Calculated properties

At the GGA-PBEsol level, a neutral Zn vacancy (site 1 of 4) in Hg3Zn5Te8 (Cm) (32-atom cell, from the pure elements) shows an energy of formation of 1.9 eV.
According to GGA-PBEsol, a neutral S vacancy in CdBeSSe (P3m1) (relative to the pure elements, supercell of 36 atoms) has an energy of formation of 3.2 eV.